Computed values

[r²SCAN] Mn2CoGe (Imm2, #44): C11 = 127 GPa, C12 = 116 GPa, C13 = 106 GPa, C22 = 189 GPa, C23 = 42.4 GPa, C33 = 187 GPa
[r²SCAN] ordered Ba2.5Sr0.5Ga2 (C2/m, #12): C44 = 7.7 GPa, C55 = 9.1 GPa, C66 = 11.5 GPa, C15 = -7.2 GPa, C25 = 1.7 GPa, C35 = -5.8 GPa
[r²SCAN] K2NaGaO3 (Cmme): C11 = 120 GPa, C12 = 30.3 GPa, C13 = 49.9 GPa, C22 = 99.4 GPa, C23 = 36.7 GPa, C33 = 117 GPa
[r2SCAN+U+rVV10] Mn3GeCl8 (R-3m, #166): C11 = 62.8 GPa, C12 = 20.4 GPa, C13 = 10.9 GPa, C33 = 24.7 GPa, C44 = 6.6 GPa, C14 = 1.4 GPa
[r2SCAN+U] BaCo(CO3)F2 (P63): C11 = 132 GPa, C12 = 73.0 GPa, C13 = 37.3 GPa, C33 = 81.8 GPa, C44 = 32.4 GPa
[r²SCAN] Sc4GaPSe2 (P2/m, #10): C44 = 68.3 GPa, C55 = 63.9 GPa, C66 = 49.3 GPa, C15 = -14.3 GPa, C25 = 21.0 GPa, C35 = 1.5 GPa
[r²SCAN] V3Co2Rh3 (Immm, #71): C44 = 152 GPa, C55 = 118 GPa, C66 = 122 GPa
[r2SCAN+rVV10] C5H4N2O7U (P21/c, #14): C44 = 27.7 GPa, C55 = 23.6 GPa, C66 = 15.5 GPa, C15 = -17.2 GPa, C25 = -14.3 GPa, C35 = -12.2 GPa
[r2SCAN+U] CaCo(SO4)2 (C2/m, #12): C11 = 90.2 GPa, C12 = 36.9 GPa, C13 = 29.5 GPa, C22 = 169 GPa, C23 = 67.2 GPa, C33 = 102 GPa
[r²SCAN] BaPdZn2 (Cmcm): C44 = 18.7 GPa, C55 = 32.5 GPa, C66 = 16.6 GPa
[r²SCAN] BaCa3Cu (Pm-3m, #221): C11 = 42.7 GPa, C12 = 8.7 GPa, C44 = 11.3 GPa
[r²SCAN] VNi2B4 (Immm, #71): C44 = 143 GPa, C55 = 139 GPa, C66 = 150 GPa
[r²SCAN] Zr3Ni3PdAs4 (Pm, #6): C46 = 1.8 GPa
[r²SCAN] SrAg2GaF8 (P2/m): C44 = 1.9 GPa, C55 = 22.1 GPa, C66 = 22.2 GPa, C15 = -13.8 GPa, C25 = -2.9 GPa, C35 = -6.4 GPa
[r²SCAN] MnFe6Al5 (Cmmm, #65): C11 = 236 GPa, C12 = -51.2 GPa, C13 = 93.3 GPa, C22 = 233 GPa, C23 = 115 GPa, C33 = 196 GPa
[r2SCAN+rVV10] defect chalcopyrite cadmium indium selenide (I-4, #82): C16 = 0.6 GPa
[r²SCAN] RuCuZn4 (C2/m, #12): C46 = 22.6 GPa
[r²SCAN] K2S2O8 (potassium peroxydisulfate) (P-1, #2): C24 = -2.4 GPa, C25 = -2.1 GPa, C26 = 8.4 GPa, C34 = -1.7 GPa, C35 = -4.6 GPa, C36 = -4.4 GPa
[r²SCAN] GdVB4 (Pbam, #55): C11 = 490 GPa, C12 = 63.5 GPa, C13 = 106 GPa, C22 = 492 GPa, C23 = 110 GPa, C33 = 348 GPa
[r²SCAN] Ni2RhZn3 (Cmmm, #65): C11 = 310 GPa, C12 = 73.2 GPa, C13 = 151 GPa, C22 = 309 GPa, C23 = 150 GPa, C33 = 238 GPa
[r²SCAN] Ca2MgTeO6 (P21/c): C11 = 246 GPa, C12 = 87.5 GPa, C13 = 92.0 GPa, C22 = 241 GPa, C23 = 88.7 GPa, C33 = 240 GPa
[r²SCAN] Sr8Pd2Pt (C2/m): C46 = 3.7 GPa
[r²SCAN] Y2RhIrIn4 (Amm2, #38): C44 = 25.1 GPa, C55 = 47.2 GPa, C66 = 73.7 GPa
[r²SCAN] LiCaAlN2 (P21/c, #14): C46 = 21.1 GPa
[r2SCAN+rVV10] YCuTe2 (P3m1, #156): C11 = 100 GPa, C12 = 39.1 GPa, C13 = 35.0 GPa, C33 = 96.4 GPa, C44 = 23.6 GPa, C14 = 8.4 GPa
[r²SCAN] HfNb2B4 (Immm): C11 = 573 GPa, C12 = 152 GPa, C13 = 96.0 GPa, C22 = 485 GPa, C23 = 139 GPa, C33 = 579 GPa
[r2SCAN+U] RbVF4 (Cmmm, #65): C11 = 110 GPa, C12 = 79.1 GPa, C13 = 17.3 GPa, C22 = 111 GPa, C23 = 16.2 GPa, C33 = 83.9 GPa
[r²SCAN] Gd2Fe12P7 (Pm, #6): C46 = -2.3 GPa
[r2SCAN+rVV10] CsNbSBr4 (C2): C11 = 24.5 GPa, C12 = 8.6 GPa, C13 = 7.0 GPa, C22 = 17.0 GPa, C23 = 11.7 GPa, C33 = 29.7 GPa
[r²SCAN] Y3Ga2Ge2 (C2/m): C46 = 0.2 GPa
[r²SCAN] BiNbSe2 (R-3m, #166): C11 = 114 GPa, C12 = 39.4 GPa, C13 = 34.6 GPa, C33 = 152 GPa, C44 = 3.3 GPa, C14 = 1.5 GPa
[r2SCAN+rVV10] BaAuSbTe3 (P21/m, #11): C11 = 40.0 GPa, C12 = 28.1 GPa, C13 = 26.1 GPa, C22 = 75.1 GPa, C23 = 20.0 GPa, C33 = 66.6 GPa